Calculated properties

DFT-LDA predicts that monoclinic Hg2P4Sr3 (C2/m) ((010) biaxial strain, ε = +1%) has a calculated VBM–CBM gap of 0.00 eV.